Calculated properties

compound & space group & method & remark & result \\
\hline
hexagonal SnPbSeTe & #186 & MACE-MPA-0 (machine-learned potential) & doubtful: it includes the strain energy of another functional's geometry & enthalpy of formation -0.28 eV per atom \\
monoclinic NbWRuC₃ & #8 & r2SCAN & - & electron-phonon coupling constant λ 0.449; electronic mean free path ℓ at 300 K 5.524 nm \\